Simulation summary

- CaCu2SiS4 (space group No. 121): optPBE-vdW cell volume per atom 20.3 A^3/atom
- barium magnesium sulfide (Ba5MgS6) (space group No. 12): r²SCAN+D3(BJ)-ATM cell volume per atom 30.1 A^3/atom
- Rb2NaAsF6 (space group No. 225): PBEsol cell volume per atom 16.2 A^3/atom
- YBi3O4Se2 (space group No. 38), -0.5% equibiaxial strain in (001): r2SCAN cell volume per atom 18.2 A^3/atom